Simulation summary

Compound; Case; Method; Remark; E_⊥ in the film (normal to the film plane, negative if opposing P) [MV/cm]
NbN/o-HfO₂/NbN stack in short circuit ((001)-oriented Pca2_1 film, Nb-terminated (111) electrodes); 8 cation layers thick, NbN (NaCl structure) strained to the film's in-plane lattice, single-domain state, abrupt interfaces, polarization zero at cubic fluorite; r2SCAN+rVV10; not checked against measurements; 4.8
TaN/o-Hf₀.₅Zr₀.₅O₂/TaN stack in short circuit ((001)-oriented Pca2_1 film, Ta-terminated (111) electrodes); single-domain ordered alloy with 8 cation layers, abrupt contacts to rock-salt TaN strained to the film's lattice, zero of polarization at cubic fluorite, polarized toward the top contact, where 1/2 F is added per outermost cation; r2SCAN+rVV10; "not checked against measurements; an electrode reconstructed"; -1.3
a shorted capacitor of polar (Pca21) HfO2 (001) between Ti(0001) electrodes; 8 cation planes thick, hcp Ti strained to fit the film, abrupt single-domain model, polarization counted from cubic fluorite; PBEsol on r2SCAN+rVV10 geometries; not checked against measurements; -1.2
WN/o-HfO₂/WN stack in short circuit ((001)-oriented Pca2_1 film, W-terminated (0001) electrodes); 8-cation-layer monodomain film, abrupt interfaces, NiAs-type WN electrodes strained to match, cubic fluorite as the polarization reference; LDA on r2SCAN+rVV10 geometries; "not checked against measurements; the electrode is strained by up to 6.7%"; 2.7
a shorted capacitor of polar (Pca21) Hf0.5Zr0.5O2 (001) between Mo-ended MoN(0001) electrodes; 8 cation planes thick, ordered alloy, NiAs-type MoN strained to fit the film, abrupt single-domain model, polarization counted from cubic fluorite; LDA on r2SCAN+rVV10 geometries; "not checked against measurements; the electrode is strained by up to 8.1%"; 5.2
RuO₂/o-Hf₀.₅Zr₀.₅O₂/RuO₂ stack in short circuit ((001)-oriented Pca2_1 film, O-terminated (100) electrodes); 8 cation planes thick, ordered alloy, rutile RuO2 strained to fit the film, abrupt single-domain model, polarization counted from cubic fluorite, with 1/2 H added for each outermost cation at its top interface, polarized away from the top interface; TASK on r2SCAN+rVV10 geometries; "not checked against measurements; sensitive to spin"; -6.9
TiN/o-Hf₀.₅Zr₀.₅O₂/TiN stack in short circuit ((001)-oriented Pca2_1 film, Ti-terminated (111) electrodes); 8 cation planes thick, ordered alloy, rock-salt TiN strained to fit the film, abrupt single-domain model, polarization counted from cubic fluorite, with 1/2 O removed and 1/2 F added for each outermost cation at its top interface, polarized away from the top interface; r2SCAN+rVV10; "not checked against measurements; the film became distorted at an interface"; -2.9
polar Pca2_1 Hf₀.₅Zr₀.₅O₂(001) slab between the (110) faces of two tungsten electrodes shorted together; 8 cation planes thick, ordered alloy, bcc W strained to fit the film, abrupt single-domain model, polarization counted from cubic fluorite, with 1/2 O removed and 1/2 N added for each outermost cation at its top interface, polarized away from the top interface; TASK on r2SCAN+rVV10 geometries; not checked against measurements; 2.8
a shorted capacitor of polar (Pca21) HfO2 (111) between Ru(0001) electrodes; 6 cation planes thick, hcp Ru strained to fit the film, abrupt single-domain model, polarization counted from cubic fluorite, with 1/2 H added for each outermost cation at its top interface, polarized away from the top interface; TASK on r2SCAN+rVV10 geometries; not checked against measurements; 0.2
capacitor at V = 0 (film: wurtzite AlN (0001), both electrodes: TiN (111) with Ti termination); 8 cation planes thick, rock-salt TiN strained to fit the film, abrupt single-domain model, with 1/3 N removed for each outermost cation at its top interface, polarized toward the top interface; TASK on r2SCAN+rVV10 geometries; "not checked against measurements; sensitive to spin"; -0.6
a shorted capacitor of polar (Pca21) HfO2 (001) between Mo(110) electrodes; 8 cation planes thick, bcc Mo strained to fit the film, abrupt single-domain model, polarization counted from cubic fluorite, with 1/2 O added for each outermost cation at its top interface, polarized away from the top interface; TASK on r2SCAN+rVV10 geometries; not checked against measurements; 3.6
MFM capacitor at 0 V (ferroelectric: Pca21 Hf₀.₅Zr₀.₅O₂ (001), both electrodes: Mo (001)); single-domain cation-ordered film of 8 cation layers, sharp interfaces, bcc Mo electrodes strained to the film lattice, P relative to cubic fluorite; PBEsol on r2SCAN+rVV10 geometries; "not checked against measurements; the electrode is strained by up to 5.6%"; 2.3